compound & system & functional & remark & result \\
\hline
clean Ag(111) & Zn atom (in C2H5Zn; bonded to C, and to 3 Ag of the surface) of the adsorbed product of the step ZnEt2 → ZnEt* + Et*, coverage 0.87 per nm² & RPBE ΔSCF on r2SCAN+rVV10 geometries & its lab check passed, but had no case like this; its calibration, in a metal, may not carry over; the product may have lower forms & Zn 2p3/2 core-level binding energy (CLBE, Fermi-level reference, aligned to one measured peak) 1021.48 eV \\
hydroxylated wurtzite ZnO(0001) surface with 5.6 OH per nm² in bridge sites & surface Zn atom (bonded to 4 O; 1.2 Å below the adsorbate-free surface's top heavy atom; one of 3 alike) beside reacted B2H6 (rearranged), coverage 0.92 per nm² & PBEsol ΔSCF on r2SCAN+rVV10 geometries & its lab check passed, but had no case like this; the slab has an unscreened polarization field; the slab's own field lowers the top's lines by roughly 0.2 eV against the substrate's; its calibration, in a metal, may not carry over; other products may be lower & Zn 2p3/2 binding energy (referenced to the vacuum level of the adsorbate-free surface, calibrated to one measured line) 1024.48 eV \\
OH-terminated α-cristobalite SiO$_2$(101) bearing 4.9 single Si–OH groups per square nanometer & Zn atom (in CH2Zn; bonded to C, and to O of the surface) of the adsorbed product of the step O-ZnMe* + H → O-Zn(CH2)* + H2 (earlier: ZnMe2 binds at O-H and loses Me as CH4), coverage 0.61 per nm² & HSE06 ΔSCF on r2SCAN+rVV10 geometries & its lab check passed, but had no case like this; its calibration, in a metal, may not carry over; the product may have lower forms & Zn 2p3/2 binding energy (referenced to the vacuum level of the adsorbate-free surface, calibrated to one measured line) 1028.55 eV \\